Calculations on BaSrZrSnO6 (F-43m) with DFT-PBEsol yield an electron effective mass of 0.38 m₀.
Calculations on Sc2InGaSiO8 (Cm) with DFT-r2SCAN yield an electron effective mass of 0.50 m₀.
Calculations on KBiTi2O6 (No. 225) (keeping the KBiHf2O6 lattice) with DFT-PBE yield an electron effective mass of 0.31 m₀.
Calculations on Pb3Ge3WO12 (No. 146) with DFT-PBE (remark: doubtful) yield an electron effective mass of 2.65 m₀.
With DFT (LDA), we obtain for MgZn2O3 (No. 8) (biaxial ε_∥ = -2%, (001) plane) an electron effective mass of 0.23 m₀.
Calculations on La3LuO6 (No. 8) with DFT-PBE (remark: doubtful) yield an electron effective mass of 1.61 m₀.
With DFT-PBEsol, we obtain for Sc2InN3 (No. 164) an electron effective mass of 0.52 m₀.
Calculations on Na2TaNbO6 (Pm) with DFT-PBEsol yield an electron effective mass of 0.46 m₀.
With DFT-PBEsol, we obtain for Ga2Al2SbAs3 (No. 42) an electron effective mass of 0.13 m₀.
With mBJ, we obtain for KBaSnBiO6 (F-43m) (at 12 GPa) (remark: doubtful: the gap is so narrow that the bands may be inverted) an electron effective mass of 0.14 m₀.
Calculations on Pb3Sn2Se2Te3 (I4mm) (+1.5% uniaxial strain along [110]) with DFT-PBEsol (remark: doubtful: the gap is so narrow that the bands may be inverted) yield an electron effective mass of 0.53 m₀.
Calculations on wurtzite boron nitride (+2.4% uniaxial strain parallel to [1-100]) with GLLB-SC yield an electron effective mass of 0.43 m₀.